DD-PBE0 on HSE06 geometries run on diamond cubic Si (Fd-3m), interstitial Pt, charge +1, spin 1/2, about C2h symmetry, nucleus: Si with 4 Si at 2.32 to 2.60 Å and 1 Pt at 2.41 Å, 2.6 Å from the atom with the most spin, mean of 4 alike (remark: probably depends on the cell's size; the isotropic part lacks core polarization) finished: isotropic ²⁹Si hyperfine coupling a = 1.20 MHz, axial ²⁹Si hyperfine coupling b (A∥ = a + 2b) = -2.82 MHz